Computed values

hexagonal PtGe [P6₃/mmc]; TASK; near-Fermi-level density of states (DOS, window half-width ≈ 0.2 eV): 0.374 states/eV per atom
HfCr3Al2C2 [P3m1]; AM05; near-Fermi-level density of states (DOS, window half-width ≈ 0.2 eV): 0.650 states/eV per atom
tetragonal Ni₃Au [I4/mmm], with the lattice vectors of Ni₃Cu; DFT-PBEsol; near-Fermi-level density of states (DOS, window half-width ≈ 0.2 eV): 1.521 states/eV per atom; spin polarization near the Fermi level: -72.82 %; highest spin magnetic moment among all atomic sites: 0.474 μB
Hf3Zr3PtSb2 [P-62m]; DFT-HSE06; near-Fermi-level density of states (DOS, window half-width ≈ 0.2 eV): 0.400 states/eV per atom
monoclinic IrNiCu₂ [C2/m]; vdW-DF-cx; near-Fermi-level density of states (DOS, window half-width ≈ 0.2 eV): 1.013 states/eV per atom; average Fermi velocity: 2.782 10⁵ m/s
trigonal Ca₂Au₂AsSb [P3m1]; DFT-PBEsol; near-Fermi-level density of states (DOS, window half-width ≈ 0.2 eV): 0.064 states/eV per atom
tetragonal ScRhGeAl₄ [P4/mmm]; DFT-HSE06; near-Fermi-level density of states (DOS, window half-width ≈ 0.2 eV): 0.256 states/eV per atom; modulus of rigidity (Hill average): 52.54 GPa; Hill-averaged Young's modulus: 135.5 GPa; C11: 207.9 GPa; C12: 46.50 GPa; C13: 63.47 GPa
tetragonal Cu₂Al₅ [I4/mmm], -2.25% (100) biaxial strain; v2-sregTM; near-Fermi-level density of states (DOS, window half-width ≈ 0.2 eV): 0.351 states/eV per atom
monoclinic Ag₄Au₅Zn [P2/m], uniaxial [100] strain of +1%; WC; near-Fermi-level density of states (DOS, window half-width ≈ 0.2 eV): 0.270 states/eV per atom
SmMn2Sn2 [I4/mmm], on the lattice of SmMn2Ge2; PBEsol+SOC; near-Fermi-level density of states (DOS, window half-width ≈ 0.2 eV): 2.153 states/eV per atom; highest spin magnetic moment among all atomic sites: 5.230 μB; max. abs. orbital moment on a single atom: 1.857 μB
tetragonal ZrPt₇ [I4/mmm]; v2-sregTM; near-Fermi-level density of states (DOS, window half-width ≈ 0.2 eV): 0.896 states/eV per atom
orthorhombic VPd₅ [Cmmm], (100) plane strained biaxially by -2.4%, remaining dimensions unchanged; SOGGA; near-Fermi-level density of states (DOS, window half-width ≈ 0.2 eV): 0.991 states/eV per atom; highest spin magnetic moment among all atomic sites: 0.002 μB; E(ε) − E(0): 26.12 meV per atom; average of the two in-plane principal stresses (tension taken as positive): -13.16 GPa
tetragonal Sc₃CoCu₂ [P4/mmm]; DFT-r2SCAN; near-Fermi-level density of states (DOS, window half-width ≈ 0.2 eV): 0.604 states/eV per atom; spin polarization near the Fermi level: 13.54 %; highest spin magnetic moment among all atomic sites: 1.181 μB
tetragonal ScIrNiGe₂ [I4̄m2]; DFT-r2SCAN; near-Fermi-level density of states (DOS, window half-width ≈ 0.2 eV): 0.640 states/eV per atom
trigonal SnSeTe [P3m1], with the lattice vectors of PtSeTe; optB88-vdW; near-Fermi-level density of states (DOS, window half-width ≈ 0.2 eV): 0.419 states/eV per atom; average Fermi velocity: 8.546 10⁵ m/s
orthorhombic LaNi [Cmcm], +2% (001) biaxial strain; DFT-HSE06; near-Fermi-level density of states (DOS, window half-width ≈ 0.2 eV): 0.709 states/eV per atom; average Fermi velocity: 4.308 10⁵ m/s
Rb2KHg3Sb2 [R-3m]; DFT-PBEsol; near-Fermi-level density of states (DOS, window half-width ≈ 0.2 eV): 0.866 states/eV per atom
tetragonal Zr₂HgAl [P4/mmm]; DFT-HSE06; near-Fermi-level density of states (DOS, window half-width ≈ 0.2 eV): 0.479 states/eV per atom; average Fermi velocity: 6.262 10⁵ m/s
monoclinic TaPdTe₄ [Cm], (100) plane strained biaxially by +1%, remaining dimensions unchanged; rev-vdW-DF2; near-Fermi-level density of states (DOS, window half-width ≈ 0.2 eV): 0.554 states/eV per atom; E(ε) − E(0): 1.994 meV per atom; average of the two in-plane principal stresses (tension taken as positive): 1.197 GPa
tetragonal Pd₆NiBi [P4/mmm], uniaxial ε_[001] = +2%, ε_⊥ = 0; DFT-HSE06; near-Fermi-level density of states (DOS, window half-width ≈ 0.2 eV): 0.418 states/eV per atom; spin polarization near the Fermi level: -33.96 %; highest spin magnetic moment among all atomic sites: 1.554 μB
monoclinic TiMo₄Al [C2/m], uniaxial ε_[001] = +1.5%, ε_⊥ = 0; BEEF-vdW; near-Fermi-level density of states (DOS, window half-width ≈ 0.2 eV): 0.844 states/eV per atom
rhombohedral MgTcF₆ [R3̄], 10 GPa; DFT-r2SCAN (remark: doubtful: the average over energy may be far from the value at the Fermi level itself, and can even change the other way); near-Fermi-level density of states (DOS, window half-width ≈ 0.2 eV): 1.890 states/eV per atom
tetragonal Pt₅ZnP [P4/mmm]; DFT-HSE06; near-Fermi-level density of states (DOS, window half-width ≈ 0.2 eV): 0.301 states/eV per atom
tetragonal Fe₂ZrGa₂ [I4/mmm]; AM05; near-Fermi-level density of states (DOS, window half-width ≈ 0.2 eV): 0.633 states/eV per atom; spin polarization near the Fermi level: -3.38 %; highest spin magnetic moment among all atomic sites: 2.109 μB
tetragonal Mg₂Sc₂Au [I4/mmm]; PBEsol+SOC; near-Fermi-level density of states (DOS, window half-width ≈ 0.2 eV): 0.981 states/eV per atom
rhombohedral Nb₃W₂Mo₂ [R3̄m]; BEEF-vdW; near-Fermi-level density of states (DOS, window half-width ≈ 0.2 eV): 0.529 states/eV per atom
tetragonal Ir₃Au₅ [P4/mmm], with the lattice vectors of Ir₃Rh₅; r²SCAN+rVV10; near-Fermi-level density of states (DOS, window half-width ≈ 0.2 eV): 1.020 states/eV per atom
PdSe [P63mc]; vdW-DF2; near-Fermi-level density of states (DOS, window half-width ≈ 0.2 eV): 1.147 states/eV per atom; average Fermi velocity: 3.727 10⁵ m/s; total energy with respect to the R3̄m structure: 99.65 meV per atom
tetragonal TiPdAu [I4mm], uniaxial [110] strain of -2%; DFT-PBEsol; near-Fermi-level density of states (DOS, window half-width ≈ 0.2 eV): 0.508 states/eV per atom; average Fermi velocity: 3.699 10⁵ m/s; E(ε) − E(0): 5.641 meV per atom; axial stress under uniaxial loading (tensile positive): -5.384 GPa
tetragonal Mn₂AlGa [P4/mmm]; v2-sregTM; near-Fermi-level density of states (DOS, window half-width ≈ 0.2 eV): 0.777 states/eV per atom; average Fermi velocity: 2.759 10⁵ m/s; spin polarization near the Fermi level: -74.20 %; highest spin magnetic moment among all atomic sites: 1.881 μB
tetragonal IrPtAg₂Al₄ [P4mm]; WC; near-Fermi-level density of states (DOS, window half-width ≈ 0.2 eV): 0.312 states/eV per atom
Zr2TiGa3 [P4/mmm]; WC; near-Fermi-level density of states (DOS, window half-width ≈ 0.2 eV): 0.944 states/eV per atom